Calculations on Ga on Ni's site in Ni3Si (Pm-3m) with r²SCAN yield a Bader charge of Ga of 0.40 e, a magnetic moment of Ga of 0 μB, a relaxation volume of 3.9 Å³, a shortest Ga-Ni distance of 2.42 Å and a shortest Ga-Si distance of 2.61 Å.

With r²SCAN, we obtain for Co replacing Ga in beta-gallium(III) oxide (#12) (charge 0, on the Ga site with 6 O at 1.94 to 2.07 Å, atom: Ga with 4 O at 1.84 to 1.88 Å, 3.4 Å from the defect) (remark: the ground state's spin is unsure) a Bader charge of Ga (ground state) of 1.91 e and a change in the Bader charge of Ga (from the perfect crystal) of 0.00 e.

Calculations on Ga adatom on free-standing O-doped 1H-MoTe2 monolayer (one upper-face Te replaced by O) (in its adsorbed configuration, reached from the upper face) with r²SCAN+rVV10 yield a Bader charge of Ga of 0.66 e, a Hirshfeld moment of Ga of 0.01 μB, a net spin moment of 1 μB and a shortest Ga-O distance of 1.99 Å.

With r²SCAN, we obtain for Ga migration by the interstitial mechanism in Ta5N6 (P63/mcm) a Bader charge of Ga (at the transition state) of 1.22 e, a magnetic moment of Ga (at the transition state) of 0 μB, a relaxation volume (at the transition state) of 16.4 Å³ and a shortest Ga-N distance (at the transition state) of 1.89 Å.

Calculations on In replacing Ga neighboring O replacing N in wurtzite gallium(III) nitride (#186) (in the q = +1 charge state) with r²SCAN yield a Bader charge of Ga (mean over 3 atoms 2.5 Å from the defect's centre) of 1.65 e, a Bader charge of N (mean over 3 atoms 2.6 Å from the defect's centre) of -1.59 e, a Bader charge of N (one atom 3.0 Å from the defect's centre) of -1.61 e, a Bader charge of N (mean over 4 atoms 3.3 Å from the defect's centre) of -1.61 e, a Bader charge of N (mean over 2 atoms 3.8 Å from the defect's centre) of -1.61 e and a Bader charge of N (mean over 2 atoms 4.0 Å from the defect's centre) of -1.61 e.